Computed values

| formula | system | functional | remark | result |
|---|---|---|---|---|
| amorphous Ga₂O₃-SnO₂ (molar ratio 41.8:58.2) | - | r²SCAN+rVV10 | a learned potential made the glass; this method failed its lab check; its conductivities tend to be low | AF thermal conductivity at 100 K 0.464 W m-1 K-1; AF thermal conductivity at 150 K 0.625 W m-1 K-1; AF thermal conductivity at 200 K 0.735 W m-1 K-1; AF thermal conductivity at 250 K 0.811 W m-1 K-1; AF thermal conductivity at 400 K 0.932 W m-1 K-1; AF thermal conductivity at 500 K 0.969 W m-1 K-1 |
| amorphous N₄₀O₂₀Si₄₀ | substitutional chlorine on the oxygen site | DFT-HSE06 | this method failed its lab check in oxides; a learned potential made the glass | standard deviation over sites of the +1/0 transition level above the valence band edge 0.55 eV; standard deviation over sites of the 0/-1 transition level above the valence band edge 0.51 eV; standard deviation over sites of the +1/-1 transition level above the valence band edge 0.50 eV |
| amorphous CaO-Al₂O₃-SiO₂ (molar ratio 47.9:19.8:32.3) | - | r²SCAN+rVV10 | a learned potential made the glass | harmonic specific heat at 100 K 0.284 kJ/(kg K); harmonic specific heat at 150 K 0.443 kJ/(kg K); harmonic specific heat at 200 K 0.569 kJ/(kg K); harmonic specific heat at 250 K 0.668 kJ/(kg K); harmonic specific heat at room temperature 0.746 kJ/(kg K); harmonic specific heat at 400 K 0.856 kJ/(kg K) |
| amorphous B₀.₅₅La₀.₃₆Si₀.₀₉O₁.₀₇N₀.₃₂ | - | DFT-r2SCAN | a learned potential made the glass | total dielectric constant (electronic + ionic) 13.002 |
| amorphous La₂O₃-ZrO₂-TiO₂ (molar ratio 25:38.7:36.2) | - | r²SCAN+rVV10 | a learned potential made the glass | mass per unit volume 5.502 g cm⁻³; Young modulus 100.512 GPa; avg. CN of cations 6.569; average bond distance 2.256 Å; formation energy per atom -3.637 eV/atom |
| amorphous SiO₂-doped In₂O₃ (18.2 mol% SiO₂) | - | r²SCAN+rVV10 | a learned potential made the glass; this method failed its lab check; its conductivities tend to be low | AF thermal conductivity at 100 K 0.432 W m-1 K-1; AF thermal conductivity at 150 K 0.559 W m-1 K-1; AF thermal conductivity at 200 K 0.645 W m-1 K-1; AF thermal conductivity at 250 K 0.703 W m-1 K-1; AF thermal conductivity at 400 K 0.790 W m-1 K-1; AF thermal conductivity at 500 K 0.815 W m-1 K-1 |
| amorphous Ti83Pb17 oxide | - | DFT-r2SCAN | a learned potential made the glass | total dielectric constant (electronic + ionic) 29.670 |
| amorphous Te₇₁Sb₂₂Ge₇ | - | r²SCAN with HSE06's shift | a learned potential made the glass; this method failed a lab check: Tauc gap, between like materials | calculated band gap energy by the Tauc method 0.623 eV |
| Ti₂₀Zr₈₀ glass | - | DFT-r2SCAN | a learned potential made the glass | harmonic specific heat at 100 K 0.218 kJ/(kg K); harmonic specific heat at 150 K 0.259 kJ/(kg K); harmonic specific heat at 200 K 0.276 kJ/(kg K); harmonic specific heat at 250 K 0.285 kJ/(kg K); harmonic specific heat at room temperature 0.290 kJ/(kg K); harmonic specific heat at 400 K 0.295 kJ/(kg K) |
| amorphous Sb43Si19Se28Te10 | - | r²SCAN+rVV10 | a learned potential made the glass | harmonic specific heat at 100 K 0.187 kJ/(kg K); harmonic specific heat at 150 K 0.218 kJ/(kg K); harmonic specific heat at 200 K 0.236 kJ/(kg K); harmonic specific heat at 250 K 0.246 kJ/(kg K); harmonic specific heat at room temperature 0.252 kJ/(kg K); harmonic specific heat at 400 K 0.259 kJ/(kg K) |
| amorphous La₂O₃-doped SiO₂ (3.1 mol% La₂O₃) | - | r²SCAN+rVV10 | a learned potential made the glass; the cells have voids; this method failed its lab check; its conductivities tend to be low | AF thermal conductivity at 100 K 0.423 W m-1 K-1; AF thermal conductivity at 150 K 0.586 W m-1 K-1; AF thermal conductivity at 200 K 0.701 W m-1 K-1; AF thermal conductivity at 250 K 0.785 W m-1 K-1; AF thermal conductivity at 400 K 0.936 W m-1 K-1; AF thermal conductivity at 500 K 0.991 W m-1 K-1 |
| amorphous Si59Al41 oxynitride with 47% N | - | r²SCAN+rVV10 | a learned potential made the glass; this method failed its lab check; its conductivities tend to be low | AF thermal conductivity at 100 K 0.498 W m-1 K-1; AF thermal conductivity at 150 K 0.789 W m-1 K-1; AF thermal conductivity at 200 K 1.01 W m-1 K-1; AF thermal conductivity at 250 K 1.17 W m-1 K-1; AF thermal conductivity at 400 K 1.46 W m-1 K-1; AF thermal conductivity at 500 K 1.56 W m-1 K-1 |